crystal; space group; system; theory; remark; result; measured
Cs1 Li3 Nb1 S12 Ta3; No. 148; -; TM; doubtful: it includes the strain energy of another functional's geometry; formation energy -1.03 eV per atom; -
CaAl2O4; P21/m; (010) surface, 3.8 Å film; DFT-HSE06; -; calculated band gap 5.08 eV; -
Ge1 Si3; No. 115; In substituting for Ge (InGe) (site 1 of 2), substitution level 1/12; DFT-HSE06; doubtful: the cell isn't fully relaxed; substitution energy 1.47 eV; -
Cr1 O4 Sc1 Zn1; No. 74; neutral Zn-on-Sc antisite (ZnSc), 28-atom cell, chemical potentials of the pure elements; DFT-r2SCAN; -; formation energy 6.45 eV; -
Ba1 Fe2 O8 P2; No. 148; Sn substituting for P (SnP), x_Sn = 25%; r2SCAN+rVV10; -; "net spin moment of the cell 17 μB; largest spin moment on one atom 3.776 μB"; -
Al2 Ga3 Y1 (10-10) surface; No. 164; 3.9 Å thick film; MS0; doubtful; density of states within about 0.2 eV of the Fermi level 0.349 states/eV per atom; -
Mg8LaZn4; I4/mmm; Al substituting for Zn (site 1 of 2), 1 in 16; DFT-r2SCAN; -; substitution energy 0.00 eV; -
Al1 Ga2 In1 P4; No. 25; Zn substituting for In (ZnIn), substitution level 1/4; DFT-r2SCAN; -; "lattice constant a 3.917 Å; lattice constant b 3.885 Å; lattice constant c 11.17 Å; mean distance from the doped site to its 4 nearest neighbours 2.375 Å; change in volume per atom -1.696 %"; -
Be1 Se3 Te2 Zn4 (100) surface; No. 44; 6.1 Å thick film; MS-PBEl; -; electron affinity 3.58 eV; -
berndtite (SnS2); No. 164; nanosheet, 5L; r2SCAN+D3(BJ); -; ionization energy 7.01 eV; SnS2 (P-3m1): ionisation energy 6.54 eV
Hf1 Se6 Zr1; No. 2; -; rVV10; -; volume 24.6 Å³ per atom; -
Co1 Mn1 Pd6; No. 123; neutral Pd monovacancy (VPd) (next to 4 Mn and 8 Pd), supercell size: 32 atoms; DFT-HSE06; -; "density of states within about 0.4 eV of the Fermi level 0.493 states/eV per atom; spin polarisation near the Fermi level -44.73 %; net spin moment of the cell 33.35 μB; largest spin moment on one atom 4.459 μB"; -
C2 In1 Sn1 Y4; No. 187; -; BEEF-vdW; -; density of states within about 0.2 eV of the Fermi level 0.536 states/eV per atom; -
CrRh3; P-6m2; (11-20) surface, 4.0 Å film; DFT-PBEsol; -; work function 4.59 eV; -
Sc1 Se1; No. 194; S substituting for Se (SSe) (site 1 of 2), substitution level 1/16; DFT-PBEsol; -; density of states within about 0.4 eV of the Fermi level 0.451 states/eV per atom; -
Mg2AgF5; Cmcm; Br substituting for F (site 3 of 3), 1 in 30; LC-ωPBE; -; "calculated widest gap near the Fermi level 9.498 eV; calculated gap between filled and empty levels 9.498 eV"; -
Mg2Cd3Zn3O8; Pm; neutral Mg interstitial, 32-atom cell, from the pure elements; optB88-vdW; doubtful: it includes the strain energy of another functional's geometry; formation energy -0.60 eV; -
In5Al2P7; P1; Ga substituting for In (site 3 of 5), 1 in 10; DFT-r2SCAN; -; substitution energy -0.24 eV; -
CrB-type ScSi; Cmcm; Bi substituting for Sc, 25% Bi; DFT-PBEsol; -; density of states within about 0.4 eV of the Fermi level 0.511 states/eV per atom; -
YScCu; -; (110) film, about 12 Å thick (on the ordered crystal's own axes); DFT-HSE06; -; calculated band gap 0.00 eV; -
HfIrRhSn; I-4m2; Ta substituting for Hf, 1 in 8; DFT-r2SCAN; -; substitution energy 1.48 eV; -
Cu1 Hf1 Pd1; No. 129; -; AM05; -; density of states within about 0.4 eV of the Fermi level 0.349 states/eV per atom; -
Al8 Cu1 Rh2; No. 12; Si substituting for Al (SiAl) (13-fold site), substitution level 1/24; optB88-vdW; -; density of states within about 0.4 eV of the Fermi level 0.271 states/eV per atom; -
Ag1 Cu4 Ti1; No. 216; neutral Ag-on-Cu antisite (AgCu), 24-atom cell, chemical potentials of the pure elements; DFT-PBEsol; -; formation energy 0.77 eV; -